Simulation summary

| formula | symmetry | system | measured | theory | remark | computed band gap [eV] |
|---|---|---|---|---|---|---|
| LaPt2Ga intermetallic | R-3m | - | - | HSE | - | 0.00 |
| sodium strontium lead bromide Na2SrPbBr6 | R3 | - | - | r2SCAN+rVV10+SOC | - | 3.49 |
| γ-TeO2 | - | - | TeO2 (amorphous): optical gap 3.37 eV | TASK | - | 4.17 |
| Al2GaBP4 | R3m | biaxially strained by +2.4% in the (0001) plane | - | M05-2X | - | 3.77 |
| calcium lanthanum niobium oxide Ca2LaNbO6 | C2/m | - | - | HISS | - | 5.20 |
| Ag2Cu3 | C2/m | on the lattice of Pd2Cu3 | - | r2SCAN+rVV10 | - | 0.00 |
| BaLi4As2 | R-3m | - | - | HSE | - | 1.23 |
| magnesium zirconium oxide Mg2ZrO4 | Pbam | same cell size and shape as Mg2TiO4 | - | HSE | - | 5.36 |
| zinc tin selenide Zn2SnSe4 | I-4 | - | - | OFR2 | - | 1.00 |
| AlInSrTe2Se2 | Pnc2 | - | - | HSE | - | 1.88 |
| Na2MoF5 | P4/mmm | - | - | WC | not the ground state | 0.63 |
| NiPt intermetallic | Pm-3m | - | Pt0.5Ni0.5 (alloy, disordered fcc, Fm-3m): band gap 0 eV (a metal, no gap) | HISS | - | 0.00 |